Calculated properties

the reactant complex of the gas-phase oxygen transfer Ir(EtCp)(CO) + N2O → IrO(EtCp)(CO) + N2, triplet | ωB97X-D3(BJ) | N-O internuclear distance for the bond broken in going from reactants to products 1.23 Å | N-O MBO (bond broken on reaction) 1.55 | Ir–O separation for the bond created by the reaction 3.36 Å | bond order (Mayer) of the Ir–O bond formed on going from reactants to products 0.07